Computed values

According to PBEsol+D4, orthorhombic C<sub>3</sub>H<sub>3</sub>BrO<sub>2</sub> (Cmc2<sub>1</sub>, orthorhombic) (remark: doubtful) has a directional harmonic mean hole mass ⟨1/m<sub>h</sub>*⟩⁻¹ of 5.803 m₀.